Calculations on NbW2Mo in P2/m (+2% (001) biaxial strain, out-of-plane dimension fixed) with PBEsol yield a DOS within ~0.2 eV of EF of 0.431 states/eV per atom, a Fermi velocity averaged over the Fermi surface of 7.422 10⁵ m/s, a strain energy Es of 23.26 meV/atom and an avg. in-plane stress (+ = tension) of 11.39 GPa.